Computed values

At the r2SCAN+rVV10 level, a surface Ga atom (bonded to 4 O, and to F of the adsorbate; 2.2 Å below the adsorbate-free surface's top heavy atom) beside intact adsorbed SiF4 on InGaZnO4 (amorphous, bare surface) (coverage 0.86 per nm²) (remark: one small patch, and a learned potential made the glass) shows a shortest bond length Ga-O of 1.81 Å, a longest bond length Ga-O of 1.95 Å and a bond length Ga-F (to the adsorbate) of 2.10 Å.